Relaxed structures from a DFT study of these cases:
- RuO4 adsorbed on a full inhibitor layer of 1-hexyne (bound by BuCCH → C6H9* + ½ H2; 6.3 per nm²) on bare Ru(0001)
- the reaction [C6H8]H* + RuO4 → [C6H8]ORuO2(OH)* at a full inhibitor layer of 1-hexyne (bound by BuCCH → C6H9* + ½ H2; 6.3 per nm²) on bare Ru(0001)
- the reaction RuO4 → RuO3* + O* at a full inhibitor layer of 1-hexyne (bound by BuCCH → C6H9* + ½ H2; 6.3 per nm²) on bare Ru(0001)
- RuO4 adsorbed on a full inhibitor layer of 1-hexyne (bound by BuCCH → C6H9* + ½ H2; 6.3 per nm²), less one molecule per cell, on bare Ru(0001)
- the reaction [C6H9]* + RuO4 → [C6H9]O2RuO2* at a full inhibitor layer of 1-hexyne (bound by BuCCH → C6H9* + ½ H2; 6.3 per nm²), less one molecule per cell, on bare Ru(0001)
- the reaction RuO4 → RuO4* (between the inhibitors) at a full inhibitor layer of 1-hexyne (bound by BuCCH → C6H9* + ½ H2; 6.3 per nm²), less one molecule per cell, on bare Ru(0001)
- the reaction RuO4 → RuO3* + O* at a full inhibitor layer of 1-hexyne (bound by BuCCH → C6H9* + ½ H2; 6.3 per nm²), less one molecule per cell, on bare Ru(0001)

They can include metastable forms and reference structures, such as a clean host or a free molecule. Learned potentials proposed many of the starting structures, and made any amorphous part.

A slab (C54H81O4Ru101), relaxed in r2SCAN+rVV10 with the first 50 atoms held:
240
Lattice="13.485 0 0 -6.7425 11.6784 0 0 0 30" pbc="T T F"
Ru 0 1.557 6
Ru 2.697 1.557 6
Ru 5.394 1.557 6
Ru 8.091 1.557 6
Ru 10.788 1.557 6
Ru -1.349 3.893 6
Ru 1.348 3.893 6
Ru 4.045 3.893 6
Ru 6.742 3.893 6
Ru 9.439 3.893 6
Ru -2.697 6.229 6
Ru 0 6.229 6
Ru 2.697 6.229 6
Ru 5.394 6.229 6
Ru 8.091 6.229 6
Ru -4.046 8.564 6
Ru -1.349 8.564 6
Ru 1.348 8.564 6
Ru 4.045 8.564 6
Ru 6.742 8.564 6
Ru -5.394 10.9 6
Ru -2.697 10.9 6
Ru 0 10.9 6
Ru 2.697 10.9 6
Ru 5.394 10.9 6
Ru 1.348 0.779 8.126
Ru 4.045 0.779 8.126
Ru 6.742 0.779 8.126
Ru 9.439 0.779 8.126
Ru 12.136 0.779 8.126
Ru 0 3.114 8.126
Ru 2.697 3.114 8.126
Ru 5.394 3.114 8.126
Ru 8.091 3.114 8.126
Ru 10.788 3.114 8.126
Ru -1.349 5.45 8.126
Ru 1.348 5.45 8.126
Ru 4.045 5.45 8.126
Ru 6.742 5.45 8.126
Ru 9.439 5.45 8.126
Ru -2.697 7.786 8.126
Ru 0 7.786 8.126
Ru 2.697 7.786 8.126
Ru 5.394 7.786 8.126
Ru 8.091 7.786 8.126
Ru -4.046 10.121 8.126
Ru -1.349 10.121 8.126
Ru 1.348 10.121 8.126
Ru 4.045 10.121 8.126
Ru 6.742 10.121 8.126
Ru 5.402 1.549 10.223
Ru 2.7 1.565 10.222
Ru 8.084 1.551 10.226
Ru -1.34 3.899 10.221
Ru 1.353 3.888 10.232
Ru 4.041 3.905 10.222
Ru 9.44 3.905 10.22
Ru -2.685 6.227 10.228
Ru 2.699 6.227 10.222
Ru 5.401 6.228 10.222
Ru 8.079 6.227 10.221
Ru -4.044 8.575 10.224
Ru -1.339 8.559 10.227
Ru 1.337 8.565 10.228
Ru 4.053 8.57 10.207
Ru -5.404 10.898 10.23
Ru -2.7 10.904 10.225
Ru 2.697 10.905 10.229
Ru 5.404 10.898 10.202
Ru -0.003 1.56 10.26
Ru 10.796 1.553 10.254
Ru 6.748 3.933 10.269
Ru -0.002 6.248 10.284
Ru 6.747 8.6 10.273
Ru 0.006 10.924 10.284
Ru 4.055 0.727 12.32
Ru 9.406 0.714 12.34
Ru 1.393 0.818 12.348
Ru 0.091 3.064 12.343
Ru 2.655 3.109 12.281
Ru 5.365 3.144 12.32
Ru 8.132 3.111 12.34
Ru 10.749 3.068 12.309
Ru 1.419 5.413 12.292
Ru 4.037 5.377 12.329
Ru 9.403 5.413 12.31
Ru -2.683 7.718 12.314
Ru 2.699 7.737 12.296
Ru 5.357 7.8 12.341
Ru 8.123 7.785 12.336
Ru -4.072 10.068 12.345
Ru 4.078 10.086 12.3
Ru -1.371 5.418 12.385
Ru -1.388 10.119 12.352
Ru 1.388 10.087 12.379
Ru 12.118 0.897 12.453
Ru 6.741 0.666 12.584
Ru 6.765 5.354 12.603
Ru -0.005 7.66 12.559
Ru 6.74 10.027 12.6
C -1.336 3.888 13.609
C 5.26 1.82 13.666
C 8.242 1.782 13.732
C 5.216 6.468 13.709
C 1.506 8.692 13.75
C -1.514 8.78 13.713
C 5.23 11.121 13.696
C 8.256 6.486 13.756
C -5.216 11.19 13.755
C -1.307 2.564 14.01
C 5.154 0.566 14.143
C 5.185 5.196 14.146
C 1.566 7.382 14.079
C -1.544 7.494 14.126
C 8.248 0.507 14.163
C 8.361 5.228 14.194
C -5.21 9.92 14.184
C 5.122 9.874 14.167
H 2.723 5.967 15.108
H 1.021 5.633 15.15
C 1.75 6.452 15.234
H 9.639 3.993 15.293
H 12.789 1.119 15.448
C 12.172 2.021 15.413
C 8.662 4.475 15.444
H -4.397 8.375 15.365
H 3.79 8.835 15.389
C 4.858 0.111 15.525
H 7.963 3.64 15.542
H 4.11 4.021 15.528
C 5.072 4.545 15.48
H -2.536 6.199 15.469
C -1.664 6.861 15.468
C -5.162 9.15 15.461
C 4.814 9.223 15.469
H -2.151 10.73 15.541
H 0.718 10.776 15.528
H 2.45 10.867 15.518
C 1.549 11.488 15.479
H 11.146 1.683 15.617
H 5.828 3.758 15.568
H -0.811 6.199 15.642
H 5.435 8.334 15.606
H 7.386 8.591 15.554
H 2.774 0.647 15.747
H 3.855 2.004 15.682
H 5.755 0.224 16.144
C 3.745 1.002 16.102
H 0.2 3.217 16.367
H -1.401 3.941 16.398
H -2.671 8.495 16.448
H 7.452 1.506 16.52
C -0.865 2.99 16.5
H 6.038 6.195 16.467
H -0.936 8.624 16.456
H 4.338 11.065 16.491
C 5.185 5.531 16.641
H 9.241 6.217 16.605
C 1.679 7.072 16.628
C -1.757 7.907 16.576
C 8.258 0.774 16.664
H 9.188 1.355 16.678
C 8.692 5.281 16.745
H 4.31 6.189 16.654
H 0.783 7.687 16.73
C -4.926 9.98 16.721
C 4.927 10.159 16.672
H -3.889 10.321 16.746
H -5.538 10.888 16.691
H 2.528 7.749 16.756
H 5.963 10.494 16.778
H 7.681 5.567 17.031
C 3.767 1.118 17.616
H 2.554 2.911 17.627
H 0.843 5.339 17.58
H 2.587 5.36 17.558
H 10.405 4.4 17.684
C 1.71 5.998 17.708
H 8.961 3.419 17.775
H 1.642 1.424 17.867
H 4.706 1.594 17.926
C -1.112 2.396 17.883
H 6.206 4.16 17.946
C 9.325 4.449 17.857
H 7.224 8.822 17.942
H 3.4 9.238 17.861
C 8.069 0.059 17.996
H -0.612 1.422 17.951
H 11.301 2.184 17.987
C 5.328 4.818 17.979
H -0.9 6.595 18.045
C -1.724 7.311 17.974
H -4.593 8.306 18.035
C -5.232 9.197 17.993
C 4.459 9.495 17.96
H 0.342 11.256 18.017
H 3.77 0.128 18.082
C 2.58 1.929 18.112
H 4.475 4.148 18.136
H -2.635 6.732 18.144
H 4.986 8.544 18.096
H 2.063 10.93 18.077
H -0.634 8.925 18.93
C -0.653 3.288 19.027
H 0.423 3.465 18.98
H -1.152 4.261 18.994
H 6.299 6.45 19.03
C -1.578 8.386 19.04
H -2.373 9.128 18.959
H 7.445 1.79 19.148
C 1.726 6.566 19.121
H 4.142 11.335 19.063
C 8.198 0.998 19.187
H 9.183 1.474 19.208
H 2.604 2.084 19.191
C 5.444 5.779 19.152
H 4.549 6.397 19.237
C 4.653 10.377 19.185
H -5.632 10.952 19.208
C 9.041 4.955 19.264
H 0.809 7.112 19.342
H 2.557 7.263 19.252
C -5.048 10.03 19.256
H 9.272 6.019 19.371
H -4.008 10.326 19.402
H 5.71 10.587 19.354
H 7.99 4.821 19.522
H 1.834 5.775 19.866
H -0.871 2.835 19.996
H 9.634 4.413 20.003
H 8.064 0.463 20.128
H 5.566 5.238 20.092
H -1.612 7.974 20.05
H -5.36 9.482 20.147
H 4.259 9.903 20.086
O -1.348 11.375 20.199
O 5.153 2.461 20.348
Ru 4.81 0.991 21.139
O 3.127 0.828 21.313
O 5.556 0.974 22.66

A slab (C54H81O4Ru101), relaxed in r2SCAN+rVV10 with the first 50 atoms held:
240
Lattice="13.485 0 0 -6.7425 11.6784 0 0 0 30" pbc="T T F"
Ru 0 1.557 6
Ru 2.697 1.557 6
Ru 5.394 1.557 6
Ru 8.091 1.557 6
Ru 10.788 1.557 6
Ru -1.349 3.893 6
Ru 1.348 3.893 6
Ru 4.045 3.893 6
Ru 6.742 3.893 6
Ru 9.439 3.893 6
Ru -2.697 6.229 6
Ru 0 6.229 6
Ru 2.697 6.229 6
Ru 5.394 6.229 6
Ru 8.091 6.229 6
Ru -4.046 8.564 6
Ru -1.349 8.564 6
Ru 1.348 8.564 6
Ru 4.045 8.564 6
Ru 6.742 8.564 6
Ru -5.394 10.9 6
Ru -2.697 10.9 6
Ru 0 10.9 6
Ru 2.697 10.9 6
Ru 5.394 10.9 6
Ru 1.348 0.779 8.126
Ru 4.045 0.779 8.126
Ru 6.742 0.779 8.126
Ru 9.439 0.779 8.126
Ru 12.136 0.779 8.126
Ru 0 3.114 8.126
Ru 2.697 3.114 8.126
Ru 5.394 3.114 8.126
Ru 8.091 3.114 8.126
Ru 10.788 3.114 8.126
Ru -1.349 5.45 8.126
Ru 1.348 5.45 8.126
Ru 4.045 5.45 8.126
Ru 6.742 5.45 8.126
Ru 9.439 5.45 8.126
Ru -2.697 7.786 8.126
Ru 0 7.786 8.126
Ru 2.697 7.786 8.126
Ru 5.394 7.786 8.126
Ru 8.091 7.786 8.126
Ru -4.046 10.121 8.126
Ru -1.349 10.121 8.126
Ru 1.348 10.121 8.126
Ru 4.045 10.121 8.126
Ru 6.742 10.121 8.126
Ru 2.7 1.567 10.222
Ru 5.402 1.551 10.224
Ru 8.083 1.552 10.227
Ru -1.34 3.901 10.222
Ru 1.353 3.889 10.232
Ru 4.043 3.905 10.224
Ru 9.439 3.905 10.22
Ru -2.685 6.228 10.229
Ru 2.7 6.229 10.221
Ru 5.402 6.228 10.223
Ru 8.079 6.228 10.22
Ru -4.043 8.575 10.224
Ru -1.339 8.559 10.226
Ru 1.337 8.566 10.228
Ru 4.053 8.571 10.207
Ru -5.404 10.9 10.23
Ru -2.699 10.906 10.224
Ru 2.697 10.906 10.229
Ru 5.403 10.899 10.201
Ru -0.003 1.561 10.261
Ru 10.796 1.555 10.255
Ru 6.747 3.933 10.272
Ru -0.002 6.249 10.284
Ru 6.747 8.601 10.272
Ru 0.006 10.926 10.284
Ru 4.054 0.728 12.319
Ru 9.405 0.715 12.34
Ru 0.091 3.066 12.345
Ru 2.655 3.111 12.281
Ru 5.364 3.144 12.327
Ru 8.132 3.111 12.342
Ru 10.749 3.07 12.31
Ru 1.418 5.415 12.292
Ru 4.037 5.378 12.331
Ru 9.403 5.414 12.309
Ru -2.683 7.72 12.317
Ru 2.699 7.739 12.296
Ru 5.358 7.803 12.342
Ru 8.124 7.785 12.335
Ru -4.072 10.069 12.341
Ru -1.387 10.12 12.35
Ru 4.078 10.087 12.301
Ru 1.394 0.82 12.35
Ru -1.371 5.42 12.387
Ru 1.389 10.089 12.38
Ru 12.117 0.901 12.453
Ru 6.738 0.671 12.584
Ru 6.766 5.354 12.604
Ru -0.004 7.662 12.56
Ru 6.742 10.029 12.597
C -1.336 3.891 13.609
C 5.252 1.819 13.677
C 8.241 1.779 13.734
C 5.216 6.469 13.708
C -1.512 8.783 13.712
C 5.234 11.122 13.692
C 8.257 6.483 13.755
C 1.507 8.692 13.751
C -5.213 11.191 13.756
C -1.307 2.567 14.012
C 5.14 0.562 14.144
C 5.187 5.196 14.145
C 1.568 7.381 14.079
C -1.542 7.5 14.13
C 8.252 0.502 14.16
C 8.365 5.226 14.193
C -5.207 9.915 14.172
C 5.125 9.877 14.168
H 1.009 5.635 15.146
H 2.714 5.948 15.098
C 1.747 6.445 15.23
H 9.653 4 15.291
H 12.753 1.107 15.45
C 12.17 2.03 15.418
C 8.673 4.474 15.443
H -4.37 8.383 15.351
H 3.798 8.833 15.391
C -5.161 9.133 15.439
C 4.864 0.07 15.517
H 7.981 3.633 15.541
H 4.12 4.031 15.546
C 5.08 4.559 15.487
H -2.532 6.218 15.489
C -1.659 6.878 15.478
H 7.404 8.544 15.506
C 4.812 9.243 15.477
H -2.19 10.702 15.499
H 0.73 10.741 15.494
H 2.456 10.878 15.531
C 1.541 11.476 15.473
H 11.134 1.733 15.637
H 5.842 3.779 15.584
H 5.449 8.37 15.643
H -0.807 6.216 15.657
H 2.819 0.701 15.804
H 3.978 2 15.85
H 5.784 0.117 16.106
C 3.811 0.971 16.179
H 0.253 3.178 16.345
H -1.325 3.953 16.404
H 6.048 6.23 16.426
H -2.657 8.527 16.443
H 4.316 11.116 16.428
H 7.407 1.5 16.471
C -0.817 2.985 16.496
H -0.92 8.644 16.454
C 5.196 5.571 16.625
H 4.321 6.229 16.622
H 9.241 6.22 16.601
C 1.691 7.058 16.627
C -1.747 7.934 16.579
C 8.187 0.751 16.665
C 8.698 5.28 16.743
H 0.803 7.684 16.736
C -4.976 9.956 16.711
C 4.886 10.21 16.659
H -5.603 10.853 16.669
H 9.124 1.315 16.754
H 2.55 7.722 16.756
H -3.947 10.315 16.769
H 5.92 10.539 16.8
H 7.686 5.561 17.029
H 2.58 5.326 17.539
H 0.837 5.33 17.572
C 3.849 0.941 17.698
H 10.417 4.406 17.68
C 1.713 5.976 17.7
H 8.972 3.428 17.792
H 3.307 9.32 17.8
H 1.723 1.241 17.937
H -0.579 1.413 17.944
C -1.06 2.397 17.883
C 9.338 4.458 17.86
H 7.16 8.744 17.859
C 4.357 9.593 17.947
H 0.163 11.219 17.893
C 7.882 0.034 17.974
H 4.786 1.392 18.048
H 11.35 2.209 17.999
H 2.663 2.731 17.979
H 6.218 4.243 17.974
C 5.35 4.914 17.989
C -1.723 7.347 17.981
H -4.648 8.271 18.012
C 8.176 9.146 17.958
H -0.888 6.645 18.067
H -2.627 6.754 18.141
H 1.869 10.911 18.13
H -2.873 11.588 18.068
H 4.485 4.274 18.198
H 4.885 8.655 18.151
C 2.66 1.681 18.289
H 6.358 6.599 18.908
H -0.67 8.977 18.948
H 3.967 11.477 18.946
H 7.162 1.793 19.021
C -0.57 3.278 19.023
H 0.511 3.425 18.976
H -1.042 4.265 18.99
C -1.608 8.425 19.049
H -2.421 9.149 18.961
C 5.506 5.94 19.102
C 1.747 6.531 19.117
C 4.472 10.528 19.142
C 7.878 0.98 19.165
H 4.613 6.562 19.181
H 2.574 7.234 19.241
C -5.204 9.958 19.242
H -5.834 10.849 19.191
H 8.861 1.435 19.313
C 9.06 4.983 19.262
H 2.662 1.656 19.378
H 9.292 6.048 19.353
H 0.828 7.069 19.358
H -4.185 10.302 19.424
H 5.515 10.752 19.368
H 8.012 4.848 19.531
H 1.878 5.735 19.852
H -0.8 2.835 19.994
H 9.656 4.45 20.006
H 4.024 10.09 20.036
H 7.603 0.467 20.088
H 5.666 5.461 20.067
H -1.644 8.007 20.056
H 7.968 9.375 20.11
O 3.694 3.651 20.729
O 4.786 1.1 20.755
O 6.432 3.323 20.982
Ru 4.915 2.67 21.399
O 4.752 2.617 23.083

A slab (C54H81O4Ru101), relaxed in r2SCAN+rVV10 with the first 50 atoms held:
240
Lattice="13.485 0 0 -6.7425 11.6784 0 0 0 30" pbc="T T F"
Ru 0 1.557 6
Ru 2.697 1.557 6
Ru 5.394 1.557 6
Ru 8.091 1.557 6
Ru 10.788 1.557 6
Ru -1.349 3.893 6
Ru 1.348 3.893 6
Ru 4.045 3.893 6
Ru 6.742 3.893 6
Ru 9.439 3.893 6
Ru -2.697 6.229 6
Ru 0 6.229 6
Ru 2.697 6.229 6
Ru 5.394 6.229 6
Ru 8.091 6.229 6
Ru -4.046 8.564 6
Ru -1.349 8.564 6
Ru 1.348 8.564 6
Ru 4.045 8.564 6
Ru 6.742 8.564 6
Ru -5.394 10.9 6
Ru -2.697 10.9 6
Ru 0 10.9 6
Ru 2.697 10.9 6
Ru 5.394 10.9 6
Ru 1.348 0.779 8.126
Ru 4.045 0.779 8.126
Ru 6.742 0.779 8.126
Ru 9.439 0.779 8.126
Ru 12.136 0.779 8.126
Ru 0 3.114 8.126
Ru 2.697 3.114 8.126
Ru 5.394 3.114 8.126
Ru 8.091 3.114 8.126
Ru 10.788 3.114 8.126
Ru -1.349 5.45 8.126
Ru 1.348 5.45 8.126
Ru 4.045 5.45 8.126
Ru 6.742 5.45 8.126
Ru 9.439 5.45 8.126
Ru -2.697 7.786 8.126
Ru 0 7.786 8.126
Ru 2.697 7.786 8.126
Ru 5.394 7.786 8.126
Ru 8.091 7.786 8.126
Ru -4.046 10.121 8.126
Ru -1.349 10.121 8.126
Ru 1.348 10.121 8.126
Ru 4.045 10.121 8.126
Ru 6.742 10.121 8.126
Ru 0.024 1.565 10.249
Ru 5.403 1.552 10.225
Ru 8.084 1.56 10.222
Ru 10.788 1.578 10.226
Ru -1.336 3.896 10.237
Ru 4.046 3.899 10.229
Ru 9.443 3.901 10.206
Ru -2.684 6.231 10.223
Ru 2.706 6.218 10.229
Ru 5.406 6.223 10.232
Ru 8.082 6.231 10.207
Ru -4.045 8.562 10.236
Ru -1.332 8.561 10.214
Ru 1.341 8.557 10.222
Ru 4.051 8.564 10.206
Ru -5.387 10.896 10.217
Ru -2.686 10.919 10.215
Ru 2.7 10.91 10.207
Ru 5.414 10.899 10.223
Ru 2.692 1.553 10.268
Ru 1.338 3.878 10.269
Ru 6.751 3.932 10.273
Ru 0.017 6.256 10.278
Ru 6.754 8.584 10.282
Ru 0.003 10.932 10.263
Ru 4.1 0.725 12.327
Ru 9.416 0.727 12.308
Ru 12.093 0.774 12.292
Ru 2.696 3.126 12.337
Ru 5.384 3.113 12.33
Ru 8.138 3.126 12.34
Ru -1.358 5.429 12.337
Ru 1.413 5.432 12.304
Ru 4.059 5.391 12.335
Ru 9.418 5.423 12.298
Ru -2.643 7.733 12.319
Ru 2.694 7.733 12.298
Ru 5.351 7.764 12.341
Ru -3.97 10.074 12.286
Ru -1.371 10.111 12.344
Ru 1.387 10.128 12.313
Ru 4.051 10.07 12.29
Ru 0.049 3.067 12.445
Ru 10.759 3.066 12.358
Ru 1.392 0.834 12.49
Ru 8.142 7.895 12.452
Ru 6.646 10.028 12.516
Ru 6.767 0.679 12.581
Ru 6.757 5.359 12.596
Ru -0.002 7.669 12.596
C -5.229 10.884 13.563
C 5.29 1.771 13.718
C 8.25 1.804 13.734
C -1.39 4.03 13.699
C 8.262 6.459 13.695
C 1.512 8.821 13.685
C 5.19 11.184 13.733
C 5.234 6.434 13.755
C -1.487 8.792 13.758
C -5.279 9.572 14.006
O 0.564 1.881 14.068
C 1.594 7.549 14.113
C 5.213 0.505 14.157
C 8.342 0.538 14.16
C 5.205 5.174 14.202
C 8.357 5.207 14.158
C -1.566 7.526 14.188
C 5.087 9.931 14.172
C 11.418 3.031 14.277
O 2.735 3.312 14.317
H 4.709 3.41 15.228
H -2.452 5.977 15.306
H 10.575 1.492 15.432
H 12.31 1.597 15.417
H 2.956 6.748 15.445
C 1.876 6.924 15.421
H 5.432 8.249 15.413
H 3.805 8.827 15.381
C -5.207 9.102 15.423
C 4.844 9.171 15.426
H -2.352 10.663 15.361
H 2.851 11.112 15.416
C -1.601 11.452 15.449
C 1.827 11.503 15.445
C 11.397 2.206 15.493
Ru 1.411 2.817 15.479
C 5.164 4.371 15.456
C 8.56 4.603 15.499
H 1.413 5.936 15.492
C -1.697 6.755 15.457
H -4.39 8.381 15.485
H 1.199 10.609 15.483
H 8.044 3.64 15.561
H 9.623 4.353 15.576
H -0.768 6.198 15.624
H -0.661 10.914 15.601
H 6.194 4.146 15.743
H 7.38 8.52 15.656
O 0.581 4.228 16.001
H -4.071 10.741 16.237
H -5.771 11.018 16.215
H 3.369 5.08 16.389
H 7.146 5.927 16.443
C -5.026 10.242 16.416
H 3.838 1.087 16.536
H 0.424 8.067 16.529
C 4.843 0.676 16.639
H 5.524 1.532 16.631
C 4.422 4.97 16.648
C 8.151 5.536 16.642
H 8.811 6.409 16.648
C 1.475 7.787 16.615
H -3.069 7.95 16.631
H 2.035 8.73 16.588
C 8.369 0.68 16.695
H 7.353 1.081 16.706
H 9.032 1.548 16.663
O 1.871 1.682 16.666
H -1.479 3.855 16.744
C -2.051 7.563 16.708
C 5.071 9.928 16.733
C 11.408 2.946 16.836
H -1.411 8.446 16.803
H 6.094 10.292 16.788
H 4.439 10.821 16.759
H 4.804 5.971 16.892
H 10.391 3.247 17.104
H 4.103 3.073 17.56
H -0.51 1.728 17.655
C 4.527 4.037 17.849
H -2.52 5.776 17.798
H 3.74 8.646 17.809
H 7.672 3.892 17.947
H 1.172 6.121 17.926
C 1.726 7.066 17.93
H 5.407 8.135 17.862
C 4.76 9.021 17.919
C -5.107 9.791 17.869
H 2.879 11.106 17.902
C 11.981 2.081 17.952
C 8.173 4.865 18.011
H -0.897 6.352 18.049
C -1.933 6.687 17.951
H 2.779 6.782 17.982
H 7.542 9.091 17.992
H 1.185 10.728 18.027
H -2.509 10.787 17.978
H -0.799 11.136 18.03
C -1.784 11.609 17.963
C 1.889 11.564 17.967
H 11.362 1.184 18.081
H 5.582 3.85 18.075
H -4.207 9.223 18.122
H 9.206 4.65 18.303
H -6.2 11.493 18.645
H 2.277 0.012 18.677
H 6.456 5.898 18.833
C -5.261 10.964 18.826
H 2.734 4.58 18.935
H 3.767 1.319 19.135
C 3.812 4.525 19.101
C 7.507 5.724 19.077
H 0.33 8.236 19.111
C 8.55 0.734 19.226
C 4.743 0.83 19.173
H 9.287 1.541 19.201
H 5.492 1.624 19.208
H -0.732 3.703 19.152
H 7.99 6.701 19.152
C -2.385 7.372 19.233
H -3.463 7.543 19.231
C 1.366 7.894 19.155
H 2 8.781 19.231
H 7.565 1.193 19.33
C -1.399 2.843 19.265
C 4.912 9.669 19.289
H 4.155 5.518 19.406
H -1.903 8.345 19.358
H 4.301 10.571 19.375
H 5.945 9.954 19.485
H 11.111 3.22 19.588
H 3.986 3.844 19.936
H -5.244 10.642 19.87
H 8.735 0.139 20.123
H 4.803 0.267 20.106
H -1.003 2.213 20.064
H 7.548 5.253 20.061
H -2.149 6.767 20.111
H 1.489 7.318 20.075
H 4.599 8.982 20.078
